Simulation summary

Q: What does DFT (r2SCAN) give for the (1 0 0) surface of Sc2V3O8 in #12 (5.0 Å thick layer)?
A: The maximum local spin moment is 1.360 μB.

Q: What does SCAN+rVV10 give for TlCr5S8 in #12 (remark: not the ground state)?
A: The maximum local spin moment is 2.996 μB.